{"compound": "PbSnF8", "space_group": "Cmmm", "method": "r2SCAN+rVV10", "ΔHf [eV/atom]": -2.38}